Ge4Si3 [Imm2], In substituting for Si (site 6 of 6), 1 in 12 by r2SCAN meta-GGA → cell length a 3.943 Å, length of lattice vector b 3.943 Å, c-axis lattice parameter 39.63 Å, mean distance between the dopant and its 4 nearest neighbours 2.589 Å, change in cell volume per atom 2.115 %
VNi₂Al [P4/mmm], neutral vanadium-on-Ni antisite, 32-atom supercell, elemental reference states by DFT-LDA (remark: doubtful: it includes the strain energy of another functional's geometry) → defect formation enthalpy ΔH_f 0.75 eV
Nb₂GaN [P6₃/mmc], neutral B in an interstitial position, supercell of 32 atoms by vdW-DF2 → D(E) averaged from about 0.4 eV below to about 0.4 eV above E_F 0.488 states/eV per atom
MgHf₂Ni₄Al (101̄0) [P3̄m1], 7.1 Å thick film by HSE06 hybrid DFT → workfunction 3.80 eV